{"formula": "amorphous InGaZnO4 (cooled at 3 K/ps)", "case": "O atom (bonded to 2 Ga and 1 Zn at 1.80 to 1.98 Å), defect-free, quenched sample 5", "xc": "r2SCAN with semicore states", "remark": "such values missed their lab check; a learned potential made the glass; the sign means little, as η is near 1", "quadrupole coupling C_Q of ¹⁷O [MHz]": 4.34}